DFT results

Crystal & Symmetry & Case & Method & Remark & Result \\
\hline
(1 1 0)-oriented BCT-zinc(II) oxide surface & - & 17.6 Å film & r²SCAN+D3(BJ) & - & specific surface energy 1.3 J/m^2 \\
(11$\bar{2}$0)-oriented trigonal HgCdSeTe surface & P3m1, #156 & 8.8 Å film & LDA & - & specific surface energy 0.3 J/m^2 \\
Pb$_{3}$Si$_{2}$C$_{3}$ & - & 2D sheet & GGA-PBEsol & doubtful & workfunction 4.1 eV \\
(1 1 1)-oriented cubic rhodium metal surface & Fm$\bar{3}$m, #225 & 4.4 Å film & vdW-DF-C09 & - & specific surface energy 2.8 J/m^2 \\